DFT results

| compound | space group | functional | volume dependence of the magnetic moment, ∂ln m/∂ln V | bulk modulus B [GPa] |
|---|---|---|---|---|
| hexagonal MnCo3 | P-6m2 | r²SCAN | 0.63 | 167 |
| monoclinic Ca2MgTaO6 | P21/c | r²SCAN | 0.22 | 138 |
| tetragonal Ni7PtAs2 | I4/mmm | r²SCAN | 5.83 | 186 |
| orthorhombic La3ScSn2 | Immm | r²SCAN | 0.30 | 50.4 |